First-principles data

interstitial hydrogen in amorphous indium gallium zinc oxide (In:Ga:Zn = 1:2:1), sample #6, 171 atoms by r2SCAN meta-GGA (remark: a learned potential made the glass; the activation energy is too high, to judge by measurements) → long-range migration barrier from the deepest site (charge +1) 0.95 eV
interstitial hydrogen in amorphous indium silicon zinc oxide (In:Si:Zn = 3:1:2), mean of the samples by HSE06 (relaxed in HSE06) (remark: a learned potential made the glass; the activation energy is too high, to judge by measurements on In-Ga-Zn oxides) → long-range migration barrier from the deepest site (charge +1) 1.24 eV
interstitial H in amorphous In-Ga-Sn-Zn oxide (In:Ga:Sn:Zn = 2:1:1:2), sample #2, 145 atoms by HSE06 (relaxed in HSE06) (remark: a learned potential made the glass; the activation energy is too high, to judge by measurements on In-Ga-Zn oxides) → long-range migration barrier from the deepest site (charge +1) 1.33 eV
interstitial hydrogen in amorphous indium gallium zinc oxide (In:Ga:Zn = 2:1:3), sample #1, 162 atoms by HSE06 hybrid DFT (remark: a learned potential made the glass; the activation energy is too high, to judge by measurements) → long-range migration barrier from the deepest site (charge +1) 1.35 eV
an O vacancy in amorphous In-Ga-Zn oxide (In:Ga:Zn = 1:1:2), 162-atom sample no. 4 by DD-PBE0 (remark: a learned potential made the glass; not checked against measurements; corrected for the glass's own relaxation) → long-range migration barrier from the deepest site (charge +2) 1.25 eV
interstitial hydrogen in amorphous indium tin zinc oxide (In:Sn:Zn = 4:1:1), sample #3, 150 atoms by r2SCAN meta-GGA (remark: a learned potential made the glass; the activation energy is too high, to judge by measurements on In-Ga-Zn oxides) → long-range migration barrier from the deepest site (charge +1) 1.19 eV
amorphous indium tin oxide (In:Sn = 9:1 in atomic ratio) with interstitial hydrogen, sample #3, 153 atoms by r2SCAN meta-GGA (remark: a learned potential made the glass; the activation energy is too high, to judge by measurements on In-Ga-Zn oxides) → long-range migration barrier from the deepest site (charge +1) 1.33 eV
interstitial H in amorphous In-W oxide (In:W = 5:1), 165-atom sample no. 1 by HSE06 (relaxed in HSE06) (remark: a learned potential made the glass; the activation energy is too high, to judge by measurements on In-Ga-Zn oxides) → long-range migration barrier from the deepest site (charge +1) 1.40 eV